## bare, siloxane-bridged (0001) surface of α-quartz SiO2, reaction NH3 → NH2* + H* (dissociative adsorption), 1.44 nm² supercell
r2SCAN+rVV10 results
remark: another bond may react more easily; may be largely strain
H–O interatomic distance for the new bond in the product structure: 0.97 Å
N–Si interatomic distance for the new bond in the product structure: 1.77 Å